Task: estimate the PET-OMat-S (machine-learned potential) result for Ba3Y (Cmmm).
Answer: minimum optical phonon frequency ω_min at the Γ point (imaginary modes negative) 20.96 cm^-1

Task: estimate the r2SCAN meta-GGA result for rhombohedral Zn5STe4 (R3m, rhombohedral).
Answer: minimum optical phonon frequency ω_min at the Γ point (imaginary modes negative) 31.99 cm^-1

Task: estimate the DFT (PBEsol) result for rhombohedral SbAsN6 (R3, rhombohedral) (+1% uniaxial strain along [11-20]).
Answer: minimum optical phonon frequency ω_min at the Γ point (imaginary modes negative) 120.6 cm^-1

Task: estimate the MACE-MPA-0 (machine-learned potential) result for cubic hafnium iridium carbide (Hf2Ir6C) (Fm-3m, cubic).
Answer: minimum optical phonon frequency ω_min at the Γ point (imaginary modes negative) 75.49 cm^-1

Q: What does PET-OMAD-S+D3(BJ) (machine-learned potential) give for trigonal Sn4GeS4Se6 (P3m1, trigonal) (remark: doubtful: it relaxed to a cell whose proportions differ from the given one's by over 8%)?
A: The minimum optical phonon frequency ω_min at the Γ point (imaginary modes negative) is 18.53 cm^-1.

Q: What does r²SCAN+D4 give for trigonal MgH2CdO2Cl2 (P3m1, trigonal)?
A: The minimum optical phonon frequency ω_min at the Γ point (imaginary modes negative) is 43.27 cm^-1, the ε∞ (isotropic average) is 3.072, the n_avg (long-wavelength limit, mean over directions) is 1.753 and the ne − no is -0.043.

Q: What does DFT (PBEsol) give for rhombohedral Sn2SeTe (R-3m, rhombohedral)?
A: The minimum optical phonon frequency ω_min at the Γ point (imaginary modes negative) is 28.52 cm^-1.

Task: estimate the MACE-MPA-0 (machine-learned potential) result for CdGa4Bi4Se (R3m).
Answer: minimum optical phonon frequency ω_min at the Γ point (imaginary modes negative) 22.01 cm^-1